Computed values

Task: estimate the r²SCAN+rVV10 result for Sr8Zn4Ta3SbO20F4 (space group P1).
Answer: calculated density 6.60 g/cc, decomposition energy ΔE<sub>d</sub> (compound minus competing phases) 18 meV atom⁻¹ and cohesive energy E<sub>c</sub> 5.76 eV/atom

Q: What does DFT-PBEsol give for Sc<sub>6</sub>Hg<sub>2</sub>B<sub>10</sub>Bi (space group No. 156)?
A: The enthalpy of formation is -0.74 eV/atom.